α-cristobalite SiO$_2$(101) surface with 4.9 single silanol groups per nm², band of the C-H stretch of CH2 bonded to C and N (the higher in wavenumber of 2 such; 7 modes per cell) at the reacting site after the step O-H* + Hf(NEt2)4 → O-Hf(NEt2)3* + HNEt2, 1.6 nm² cell | rev-vdW-DF2 (remark: not checked against measurements; the product may have lower forms) | infrared intensity per cell for polarization perpendicular to the surface: 13 km/mol